compound	space group	system	functional	remark	result
La2MgSi2	P4/mbm	(110) surface	r²SCAN	on (110), nearest to Mg	barrier to splitting adsorbed CO2 in r2SCAN 0.38 eV; transition-state energy for splitting CO2 in r2SCAN -2.26 eV
Pr$_{2}$MgIr$_{2}$	Immm, no. 71	(001) facet	r²SCAN	on (001), nearest to Ir and Mg	barrier to splitting adsorbed CO2 in r2SCAN 0.49 eV; energy of CO2's fragments side by side in r2SCAN -3.19 eV; transition-state energy for splitting CO2 in r2SCAN -2.33 eV
BaCu$_{9}$Sn$_{4}$	I4/mcm, no. 140	(001) facet	r²SCAN	on (001), C next to Cu, O to Ba, Cu and Sn	barrier to splitting adsorbed CO2 in r2SCAN 0.87 eV; barrier to splitting gaseous CO2 in r2SCAN 0.57 eV; energy of CO2's fragments side by side in r2SCAN 0.05 eV; transition-state energy for splitting CO2 in r2SCAN 0.57 eV